First-principles data

ordered Hf0.5Ti0.5B (Pmn2_1, no. 31); LDA (remark: doubtful: it includes the strain energy of another functional's geometry); E_form -0.80 eV per atom
TiNbGe4 (F222, no. 22); PET-MAD-S 1.6 (machine-learned potential); E_form -0.37 eV per atom